Computed values

We ran HSE06 on Li2HfO3 (No. 15) and found that its electronic permittivity is 3.54, its lowest optical vibration at Γ is 69 cm⁻¹ and its highest vibration at Γ, with the longitudinal shift is 822 cm⁻¹.

When SrMgGa (No. 129) is calculated with r2SCAN, the magnetic moment is 0.00 μB per atom.